Calculated properties

crystal; symmetry; case; theory; remark; result
Nb5N6; P63/mcm; -2.4% biaxial strain in the (10-10) plane, other dimensions held; MACE-MPA-0 (machine-learned potential); -; "energy relative to the unstrained structure 29.38 meV atom⁻¹; average in-plane normal stress (+ tensile, − compressive) -18.49 GPa"
monoclinic ordered Cd0.75Zn0.25S0.75Se0.25; #6; uniaxial strain ∥ [010]: +1.5%; Stillinger-Weber (force field); -; "energy relative to the unstrained structure 1.714 meV atom⁻¹; uniaxial tensile stress (negative in compression) 1.537 GPa"
trigonal Ga1 Ge2 Sb1 Te5; #156; (0001)-plane biaxial strain: +3%; rev-vdW-DF2; -; "energy relative to the unstrained structure 9.201 meV atom⁻¹; average in-plane normal stress (+ tensile, − compressive) 1.728 GPa"
D022 VPd3; #139; (001)-plane biaxial strain: +1.2%; PET-OMat-S (machine-learned potential); -; "energy relative to the unstrained structure 2.765 meV atom⁻¹; average in-plane normal stress (+ tensile, − compressive) 2.418 GPa"
trigonal Al2 C4 Ti3 V3; #156; applied [0001]–[1-100] shear of +2.25%; MACE-MPA-0 (machine-learned potential); -; "energy relative to the unstrained structure 2.370 meV atom⁻¹; σ_shear 2.845 GPa"
trigonal ordered In0.5Ga0.5Se0.5Te0.5; #156; applied [0001]–[11-20] shear of +0.75%; PET-OMat-S+D3(BJ) (machine-learned potential); -; "energy relative to the unstrained structure 0.027 meV atom⁻¹; σ_shear 0.057 GPa"
trigonal Al3 As5 Ga3 Sb1; #156; (0001)-plane biaxial strain: -1%; GFN1-xTB (tight binding); -; "energy relative to the unstrained structure 1.848 meV atom⁻¹; average in-plane normal stress (+ tensile, − compressive) -1.264 GPa"
monoclinic Ga4 Ni1 Zn1; #12; (001)-plane biaxial strain: -2.25%; GGA-PBEsol; doubtful; energy relative to the unstrained structure 7.892 meV atom⁻¹
rhombohedral Bi1 Na1 O6 Sr3; #167; uniaxial strain ∥ [1-100]: -1.2%; GGA-PBE; -; "energy relative to the unstrained structure 0.752 meV atom⁻¹; uniaxial tensile stress (negative in compression) -1.126 GPa"
CdZnTe2; R3m; +1.12% shear strain between [1-100] and [11-20]; bond-order (force field); -; "energy relative to the unstrained structure 0.274 meV atom⁻¹; σ_shear 0.244 GPa"
monoclinic Al1 Ga2 In3 N6; #8; uniaxial strain ∥ [001]: +0.5%; SevenNet-0 (machine-learned potential); -; "energy relative to the unstrained structure 0.177 meV atom⁻¹; uniaxial tensile stress (negative in compression) 0.836 GPa"
monoclinic Al2 N4 Sc1 Y1; #10; (010)-plane biaxial strain: -3%; SevenNet-0+D3(BJ) (machine-learned potential); -; "energy relative to the unstrained structure 23.26 meV atom⁻¹; average in-plane normal stress (+ tensile, − compressive) -11.97 GPa"
monoclinic ordered Sb2S1.5Te1.5; #12; (001)-plane biaxial strain: -1%; LDA; -; "energy relative to the unstrained structure 1.235 meV atom⁻¹; average in-plane normal stress (+ tensile, − compressive) -0.717 GPa"
Ba2SnTiO6; Fm-3m; -1% uniaxial strain along [001]; rigid-ion Morse (force field); -; "energy relative to the unstrained structure 0.704 meV atom⁻¹; uniaxial tensile stress (negative in compression) -1.704 GPa"
cubic Al1 As4 B3; #215; -4.5% (001) biaxial strain, out-of-plane dimension fixed; GFN1-xTB (tight binding); -; "energy relative to the unstrained structure 62.61 meV atom⁻¹; average in-plane normal stress (+ tensile, − compressive) -16.42 GPa"
rhombohedral Sc1 Se2 Tl1; #166; uniaxial strain ∥ [0001]: -2.4%; r²SCAN; -; "energy relative to the unstrained structure 3.485 meV atom⁻¹; uniaxial tensile stress (negative in compression) -1.712 GPa"
trigonal ordered Mg0.25Zn0.75O; #156; (0001)-plane biaxial strain: +1%; r²SCAN; -; "energy relative to the unstrained structure 1.646 meV atom⁻¹; average in-plane normal stress (+ tensile, − compressive) 2.193 GPa"
orthorhombic ordered Sn0.5Ge0.5; #51; uniaxial strain ∥ [100]: -1.6%; LAK; -; "energy relative to the unstrained structure 2.064 meV atom⁻¹; uniaxial tensile stress (negative in compression) -1.326 GPa"
monoclinic Ge1 Si10 Sn1; #8; +2.4% (001) biaxial strain, out-of-plane dimension fixed; SevenNet-0 (machine-learned potential); -; "energy relative to the unstrained structure 13.37 meV atom⁻¹; average in-plane normal stress (+ tensile, − compressive) 3.893 GPa"
tetragonal B2 V3; #127; applied [001]–[100] shear of +3%; PET-MAD-S 1.6 (machine-learned potential); -; "energy relative to the unstrained structure 5.302 meV atom⁻¹; σ_shear 5.855 GPa"
open-framework Si (Si24); -; (100)-plane biaxial strain: -3%; SevenNet-0 (machine-learned potential); -; "energy relative to the unstrained structure 15.95 meV atom⁻¹; average in-plane normal stress (+ tensile, − compressive) -3.895 GPa"
rhombohedral Ga1 In1 O3; #148; uniaxial strain ∥ [0001]: +1.6%; SevenNet-0 (machine-learned potential); -; "energy relative to the unstrained structure 1.683 meV atom⁻¹; uniaxial tensile stress (negative in compression) 2.934 GPa"
rhombohedral ordered Sn0.5Ge2.5N4; #166; uniaxial strain ∥ [1-100]: -1%; PET-OMat-S (machine-learned potential); -; "energy relative to the unstrained structure 1.244 meV atom⁻¹; uniaxial tensile stress (negative in compression) -3.676 GPa"
trigonal ordered Ga0.5Al0.5As; #156; (0001)-plane biaxial strain: -0.8%; GGA-PBE; -; "energy relative to the unstrained structure 1.489 meV atom⁻¹; average in-plane normal stress (+ tensile, − compressive) -1.249 GPa"